DFT results

Formula & Symmetry & Theory & Direction-averaged hole mass [m₀] \\
\hline
SrNdCuS3 & Pnma & r²SCAN, averaged at 300 K, over all directions & 1.51 \\
Li4Hf3S8 & R-3m & r²SCAN+rVV10, without spin-orbit coupling, averaged at 300 K, over all directions & 0.80 \\
MgCdO2 & R-3m & r²SCAN+rVV10, averaged at 300 K & 1.33 \\
alpha-BiNbO4 & - & r²SCAN+rVV10, without spin-orbit coupling, averaged at 300 K, over all directions & 3.56 \\